Calculated properties

r2SCAN+rVV10 predicts that a WC(10-10)/Zn2SnO4(010) [spinel (110)] junction (remark: this method failed a lab check: work of separation) has a work of separation of 2.32 J/m².
r2SCAN+rVV10 predicts that a monoclinic ZrO2(110)/graphene junction (remark: this method missed its lab check) has an electronic permittivity of the film along the normal of 4.99.
r2SCAN with hybrid band edges predicts that amorphous Ba0.7Zr0.3O1.3 deposited on GaN (remark: a learned potential made the glass; this method failed a lab check: barrier for electrons) has an electron barrier of 1.303 eV.
r2SCAN+rVV10 with dielectric-dependent hybrid r2SCAN band edges predicts that P-4m2 AlInAs2(100) [zincblende (110)] on P-4m2 InGaAs2(112) [zincblende (110)], fit 3 (remark: not checked against measurements) has a valence offset (film less substrate) of -0.30 eV and a conduction offset (film less substrate) of 0.70 eV.